Calculated properties

formula	space group	system	theory	result
Na3As	P6_3/mmc	in the Na3Sb lattice	LDA	theoretical band gap 0.00 eV
Fe3Co	Cmmm	-0.8% [100] uniaxial strain	PBEsol	lattice constant a 2.762 Å; lattice constant b 3.973 Å; lattice constant c 7.955 Å; density 8.615 g/cm³; mean distance to the nearest neighbour 2.413 Å; shortest distance from Fe to its first shell of neighbours 2.411 Å
PdAgCuBi	P3m1	-	PET-OMAD-S (machine-learned potential)	elastic constant C44 27.49 GPa; Poisson's ratio (Hill average) 0.426; longitudinal speed of sound in a polycrystal 3.198 km/s; transverse speed of sound in a polycrystal 1.147 km/s; elastic Debye temperature 146.9 K
HfGeZr2S8	P-42m	-	PBE	formation energy -1.09 eV per atom